Calculations on a sheet of Zr8S12Te3Se with DFT-PBEsol yield an average nearest-neighbour interatomic distance of 2.580 Å, a thickness t measured between outermost atomic centres of 3.365 Å, a unit-cell edge length a of 12.75 Å, a unit cell dimension b of 14.68 Å, a mean bond length at the Se site for 3-fold coordination of 2.685 Å and a mean bond length at the Te site for 3-fold coordination of 2.904 Å.
Calculations on elpasolite-type InAgCs2F6 (110) (9.6 Å film) with PET-MAD-S 1.6 (machine-learned potential) yield a specific surface energy of 0.40 J m-2.
Calculations on Si substituting for N in Al3NP2 (space group C222) (1 in 4) with DFT-PBE yield a calculated gap between the highest occupied and lowest unoccupied levels of 0.000 eV.
Calculations on AlGa4B3N4As4 (space group P3m1) with PET-OMat-S (machine-learned potential) yield a Voigt–Reuss–Hill shear modulus of 74.64 GPa, a polycrystalline Young's modulus (Hill) of 184.7 GPa, an elastic constant C11 of 225.9 GPa, an elastic constant C12 of 65.73 GPa, an elastic constant C13 of 44.02 GPa and an elastic constant C33 of 298.3 GPa.
Calculations on PbSb2O6-type calcium metaantimonate (11-20) (5.3 Å film) with r2SCAN+D4 yield a calculated band-gap energy of 2.87 eV. When bulk CaSb2O6 (layered structure, P-31m) is measured, the band gap is 3.6 eV.
Calculations on SnSiGe2 (11-20) (space group R3m) (4.2 Å film, hydrogen-capped) with DFT-PBE yield a valence band maximum below the vacuum level of 5.01 eV.
With DFT-PBEsol, we obtain for Pb2ZrHfBa4O12 (space group I4/mmm) an electron effective mass of 0.20 m0.
With PET-OMAD-S (machine-learned potential), we obtain for tantalum diarsenide (100) (space group C2/m) (8.1 Å film) a specific surface energy of 1.56 J m-2.